First-principles data

## wurtzite AlN in P63mc, Si on Al's site next to a vacancy of N, charge -1, spin 1/2, about Cs symmetry, nucleus: Al with 3 N at 1.93 to 1.95 Å, 2.71 Å from the atom with the most spin, mean of 2 alike
r2SCAN on HSE06 geometries results
remark: the sign means little, as η is near 1
quadrupole coupling eQVzz/h of ²⁷Al: 5.83 MHz

## α-aluminum oxide, Zn_Al-H_i complex, charge +2, spin 1, about C1 symmetry, nucleus: Al with 6 O at 1.83 to 2.02 Å, 2.0 Å from the atom with the most spin
HSE06 hybrid DFT results
quadrupole coupling eQVzz/h of ²⁷Al: 5.80 MHz
field-gradient asymmetry η: 0.21
net spin on the atom (in its Voronoi cell): -0.010 electrons
net s spin on the atom (in its PAW sphere): -0.003 electrons
net p spin on the atom (in its PAW sphere): -0.006 electrons
net d spin on the atom (in its PAW sphere): -0.003 electrons